- a single Bi adatom on diamond(111), with one H on each top C atom: r²SCAN+rVV10 distance to the nearest H atom (at the easiest hop's saddle) 3.05 Å, height above the clean surface's outermost atom (at the easiest hop's saddle) 2.84 Å, Bader charge (at the easiest hop's saddle) 0.01 e, magnitude of its Hirshfeld spin moment (at the easiest hop's saddle) 2.79 μB